First-principles data

- Li4AgI5 in I-4: DFT-PBE cell volume per atom 33.9 Å3/atom
- NdLi3C in P4mm: r²SCAN+rVV10 ρ 2.72 g/cm^3, E_hull (compound itself excluded from the hull) 67 meV/atom, density of states at the Fermi level 0.56 per eV per atom
- Os3Zr4Cl2 in P-4m2: DFT-PBE cell volume per atom 21.1 Å3/atom
- PbCo2Zr2 in Cmmm: DFT (r2SCAN) cell volume per atom 18.3 Å3/atom
- SmGaSb2 in C2221: DFT (r2SCAN) ρ 7.33 g/cm^3, E_hull (compound itself excluded from the hull) 80 meV/atom, density of states at the Fermi level 0.21 per eV per atom; vs measured: density 7.467 g/cm³ (orthorhombic, single crystal, calculated from lattice parameters, X-ray)
- SnPb4Te5 in I4/mmm: hybrid DFT (HSE06) calculated minimum direct energy gap 0.84 eV; vs measured: Pb0.8Sn0.2Te (alloy, Fm-3m): band gap 0.21 eV (300 K, p-type, electrolyte contact, near-surface region, capacitance-voltage extrapolation)
- KBeP in P213: hybrid DFT (HSE06) calculated band gap 2.08 eV
- TiK3Cl6 in P2_1/c: r²SCAN+U+rVV10 ρ 2.36 g/cm^3, E_hull (compound itself excluded from the hull) -37 meV/atom
- beryllium carbonate (BeCO3) in P3_121: PBE0 net magnetization 0.00 μ_B/atom
- τ-Ni21Zr2B6: DFT (r2SCAN) ΔH_f -0.36 eV atom⁻¹
- Pt2LaSi2 in P4/nmm: DFT (r2SCAN) ρ 10.62 g/cm^3, E_hull (compound itself excluded from the hull) -83 meV/atom, cohesive energy of the solid 6.11 eV atom⁻¹, density of states at the Fermi level 0.49 per eV per atom
- EuTh2As2 in Pnma: DFT (r2SCAN) cell volume per atom 28.2 Å3/atom
- α-VSr2O4: hybrid DFT (HSE06) ΔH_f -2.87 eV atom⁻¹
- scheelite-type strontium molybdate(VI) in I4_1/a: DFT (r2SCAN) incompressibility 73 GPa; vs measured: bulk modulus 73 GPa
- CoPS in Pca21: DFT-PBEsol PBEsol orientation-averaged coefficient of linear thermal expansion α at room temperature in the full quasiharmonic approximation 6.9 10⁻⁶/K, PBEsol thermal expansion mode cancellation ratio −α_neg/α_pos at room temperature 0.0 %
- Zr2CAs in P6_3/mmc: DFT (r2SCAN) cell volume per atom 16.5 Å3/atom
- chromous bromide (CrBr2) in Pnnm: r²SCAN+U+rVV10 maximum on-site magnetic moment 3.59 μ_B, magnetisation μ_0M 0.58 T, energy advantage of parallel spin alignment over the best alternative arrangement 9.9 meV per magnetic atom
- β-silver vanadium trioxide in Cm: DFT (r2SCAN) ρ 5.51 g/cm^3, cohesive energy of the solid 5.07 eV atom⁻¹; vs measured: AgVO3 (orthorhombic): density 5200 kg/m³
- MoB2O6 in Pmn2_1: DFT (r2SCAN) ρ 3.21 g/cm^3, E_hull (compound itself excluded from the hull) 42 meV/atom, cohesive energy of the solid 6.19 eV atom⁻¹
- NiCoAs2 in P-3m1: DFT (r2SCAN) ΔH_f -0.22 eV atom⁻¹
- MnBaO2 in Ima2: hybrid DFT (HSE06) calculated minimum direct energy gap 2.76 eV
- MoLaN3H2 in P4mm: DFT (r2SCAN) ρ 6.27 g/cm^3, cohesive energy of the solid 4.69 eV atom⁻¹, density of states at the Fermi level 0.34 per eV per atom
- MnCs3Br5 in I4/mcm: DFT-PBE calculated band gap 2.80 eV
- Rb2Tl8S5 in I422: DFT (r2SCAN) ion-clamped dielectric constant (r²SCAN) 9.90
- Heusler InCu2Sm: DFT-PBEsol Hubbard-I f-to-conduction-band excitation energy 5.1 eV
- CrMn2F6 in P2_1/c: r²SCAN+U cell volume per atom 13.0 Å3/atom
- CuFeSeS in I-4m2: DFT (r2SCAN) cell volume per atom 20.3 Å3/atom
- Cs3CoO3I in P21/m: r²SCAN+U+rVV10 calculated band gap 1.08 eV
- Co2(CN2)3 in R-3c: DFT (r2SCAN) ρ 3.71 g/cm^3, E_hull (compound itself excluded from the hull) 171 meV/atom, cohesive energy of the solid 5.39 eV atom⁻¹
- PdNi4Y in F-43m: DFT (r2SCAN) ΔH_f -0.31 eV atom⁻¹
- SrBaI3 in Cc: r²SCAN+rVV10 net magnetization 0.00 μ_B/atom
- PtBaNaP in Pnma: DFT-PBE cell volume per atom 24.1 Å3/atom